{"formula": "WOs3", "sg": "No. 194", "xc": "r2SCAN+rVV10", "enthalpy of formation [eV/atom]": -0.05}
{"formula": "Ta2NbOs", "sg": "No. 225", "xc": "r2SCAN", "D_calc [g/cm^3]": 16.08, "energy above the lowest-energy combination of other phases [meV/atom]": 3, "cohesive energy [eV/atom]": 7.98, "D(EF) [per eV per atom]": 0.45}
{"formula": "LuZr26O54", "sg": "No. 225", "xc": "r2SCAN", "magnetic moment [μB/atom]": 0.00}
{"formula": "Zr4NbC5", "sg": "C2/m", "xc": "r2SCAN", "theoretical energy gap [eV]": 0.00}
{"formula": "CdIn4Sb4Se", "sg": "No. 160", "xc": "HSE06", "theoretical minimum direct band gap [eV]": 0.27, "theoretical band gap with SOC [eV]": 0.00, "D_calc [g/cm^3]": 5.56, "energy above the lowest-energy combination of other phases [meV/atom]": 19}
{"formula": "Ba3ZrTi2O9 (11-20) surface", "sg": "No. 194", "xc": "r2SCAN", "E_surf [J m⁻²]": 1.30}
{"formula": "Ca2GeO4 (210) surface", "sg": "No. 227", "xc": "r2SCAN", "E_surf [J m⁻²]": 1.09}
{"formula": "Cu2GeTe2S", "sg": "No. 44", "xc": "r2SCAN+rVV10", "magnetic moment [μB/atom]": 0.00}
{"formula": "γ-PbGe4O9", "xc": "r2SCAN", "rigidity modulus [GPa]": 51, "Young's modulus [GPa]": 133}
{"formula": "Sr15ZnCo8Nb8O48 (100) surface", "sg": "No. 1", "case": "non-spin-polarized", "xc": "r2SCAN+U", "E_surf [J m⁻²]": 1.33}
{"formula": "Y4ZrN5 (001) surface", "sg": "No. 139", "xc": "r2SCAN", "remark": "on the second side of (001), next to N and Y", "energy barrier for H2 dissociation from the molecularly adsorbed state (r²SCAN) [eV]": 0.37, "H2 dissociation barrier starting from the gas-phase molecule at the r2SCAN level [eV]": 0.3, "r2SCAN dissociative adsorption energy of H2 (adjacent fragments) [eV]": -0.04, "ETS(H2 dissociation, r²SCAN) [eV]": 0.30}
{"formula": "Bi2InSe4", "sg": "R-3m", "xc": "RPBE", "remark": "on (0001)", "Cdl (RPBE) [μF/cm²]": 13.6, "potential of zero charge (RPBE) [V]": -0.05}